{"formula": "Hf2Ti4Sn3C3", "sg": "#15", "xc": "r2SCAN", "band center ε_5p − E_F of occupied Sn states [eV]": -3.55, "number of electrons in occupied 2p states per C atom": 3.4, "band center ε_2p − E_F of occupied C states [eV]": -3.80}
{"formula": "Cm2AsSe", "sg": "R-3m", "xc": "r2SCAN+rVV10", "band center ε_4p − E_F of occupied As states [eV]": -3.03, "number of electrons in occupied 4p states per Se atom": 4.4, "band center ε_4p − E_F of occupied Se states [eV]": -4.62}
{"formula": "Nb4V2C3P3", "sg": "C2/c", "xc": "r2SCAN", "band center ε_3p − E_F of occupied P states [eV]": -4.30}
{"formula": "MgSn2Bi", "sg": "P21/m", "xc": "r2SCAN+rVV10", "band center ε_6p − E_F of occupied Bi states [eV]": -2.62}